First-principles data

Task: estimate the TPSS result for Hf2ZrO6 [P-3m1].
Answer: theoretical electronic band gap 3.66 eV